LiCe2CuO2Te2 in P-4m2
functional: r2SCAN meta-GGA
electron density of states mass: 4.4 m_e
effective density of conduction states at 300 K: 2.3e+20 per cm³
distance to the next conduction band of its spin: 0.09 eV
hole density of states mass: 31 m_e
effective density of valence states at 300 K: 4.3e+21 per cm³
distance to the next valence band of its spin: 0.00 eV

Al4CON2 in I-42m
functional: HSE06 hybrid DFT
calculated band gap: 3.02 eV

D03 Fe3Co in Fm-3m
functional: r2SCAN meta-GGA
absorption of a small sphere in water (400 to 700 nm): 15 μm²/μm³
absorption of a small sphere in water (700 to 1350 nm): 5.5 μm²/μm³

C3H12BN in R3m
functional: r2SCAN+SOC
r2SCAN gap with the coupling: 7.08 eV

Ni3VTe4 (nickel vanadium telluride) in P-43m
functional: r2SCAN meta-GGA
magnetic moment: 0.30 μB/atom

Cs3Ca2At2Br5 in I4/mmm
functional: r2SCAN+rVV10
nearest neighbours (Ca–Br): 2.84 Å
nearest neighbours (Ca–At): 3.19 Å
nearest neighbours (Cs–Br): 3.82 Å

Na4Cu3FeO8 (sodium copper iron oxide) in R-3m
functional: r2SCAN+U
volume: 10.2 Å³/atom

K3NaW2O8 in C2/c
functional: r2SCAN meta-GGA
mean Bader charge (K): 0.87 e
mean Bader charge (Na): 0.90 e
mean Bader charge (W): 2.88 e
mean Bader charge (O): -1.16 e